Calculated properties

With DFT (PBEsol), we obtain for intermetallic ScV₄Pt₅ (No. 83) a bulk modulus of 235 GPa. With r2SCAN+D4, we obtain for Bi₂GeSe₄ (No. 166) a bulk modulus of 31 GPa. With r2SCAN+U, we obtain for MgMo₂O₄ (magnesium molybdenum oxide) (No. 227) a bulk modulus of 158 GPa. Calculations on Pb₆S₅ (lead sulfide) (No. 12) with r2SCAN+rVV10 yield a bulk modulus of 48 GPa. Calculations on Sc(H₂PO₄)₃ (scandium dihydrogen phosphate) (No. 161) with r2SCAN+rVV10 yield a bulk modulus of 21 GPa. With r2SCAN+rVV10, we obtain for MgTe (F-43m) a bulk modulus of 39 GPa. With r2SCAN+U, we obtain for K₂Fe₂VO₅(PO₄) (No. 12) a bulk modulus of 42 GPa. With DFT (PBEsol), we obtain for Ca₂NiCoN₂ (calcium nickel cobalt nitride) (No. 47) a bulk modulus of 117 GPa.